formula, symmetry, system, theory, "logarithmic moment ω_log of the Eliashberg spectral function at the r2SCAN level, after any spin-orbit correction [meV]", "clean-limit λ_L (r2SCAN, SOC-corrected where applicable) [nm]", "clean-limit coherence length (r2SCAN, with any SOC correction) [nm]", "r2SCAN pairing gap variation over the Fermi surface, with spin-orbit correction if any [%]", λ⟨ω²⟩ [meV²]
LaRh3B2, P6/mmm, spin-orbit: if heavy, r²SCAN, 14.7, 52, 63, 74, 530